First-principles data

TlBaNbS₄ in Pnma, No. 62 by r2SCAN+rVV10 -> electron occupation of the 3p subshell per sulfur atom 4.7, VBM-referenced center of mass of the occupied S 3p partial DOS -1.75 eV
La₂Ga₄Al₃ in Cmce, No. 64 by r²SCAN -> optical absorption per unit volume of a small spherical particle in water between 400 and 700 nm 11 μm²/μm³, optical absorption per unit volume of a small spherical particle in water between 700 and 1350 nm 3.2 μm²/μm³
LaNiRuGa₂ in I-4m2, No. 119 by r²SCAN -> shear modulus 43.8 GPa, modulus of elasticity in tension 115 GPa, Poisson coefficient 0.32, density 8.00 g/cm^3, bulk modulus 103 GPa, Ranganathan–Ostoja-Starzewski anisotropy index 0.43
CuMnSb₂Se₅ in Cmc2₁, No. 36 by r2SCAN+rVV10 -> mean Bader atomic volume of copper 13.3 Å^3, mean Bader atomic volume of manganese 11.7 Å^3, mean Bader atomic volume of antimony 24.5 Å^3, mean Bader atomic volume of selenium 28.1 Å^3